- diamond-cubic Ge (Fd-3m), C on Ge's site next to a vacancy of Ge, at the measured lattice, charge -2, C3v symmetry: HSE06 hybrid DFT ⟨d(C–Ge)⟩ (defect C, 3 neighbors, 64-site cell, 1 k-point) 1.992 Å